At the rev-vdW-DF2 level, rhombohedral Mg₂Pb₃S₅ [R3̄m, rhombohedral] (under uniaxial strain of +2% in the [11̄00] direction, other dimensions fixed) shows a theoretical electronic band gap of 0.4 eV. According to r²SCAN+D3(BJ), hexagonal KBrF₂ [P6₃/mmc, hexagonal] has a theoretical electronic band gap of 3.1 eV. According to BLYP, tetragonal Sc₃Ni₂Cd [P4/mmm, tetragonal] has a theoretical electronic band gap of 0.0 eV. At the HSE12+SOC level, monoclinic SrCa₅Se₆ [C2/m, monoclinic] shows a theoretical electronic band gap of 3.2 eV. According to DFT-PBEsol, tetragonal Ga₄BSb₅ [I4̄, tetragonal] has a theoretical electronic band gap of 0.4 eV. According to DFT-r2SCAN, rhombohedral GaAl₃BAs₅ [R3m, rhombohedral] has a theoretical electronic band gap of 0.5 eV. According to CAM-B3LYP, TiSnPtS6 [P3m1] (+5.4% shear strain between [1-100] and [11-20]) (remark: doubtful: the k-points may have missed a band edge, or a crossing of bands) has a theoretical electronic band gap of 3.5 eV. At the DFT-HSE06 level, rhombohedral MgTiF₆ [R3̄, rhombohedral] shows a theoretical electronic band gap of 6.9 eV.